Computed values

When manganese diffusion along the (11-22)[1-100] symmetric tilt grain boundary in hexagonal close-packed ruthenium is calculated with RPBE (remark: the same calculation in r2SCAN missed its lab check), the segregation energy from the Ru lattice interior, most stable bulk site as reference (negative = stable segregation) is -0.08 eV.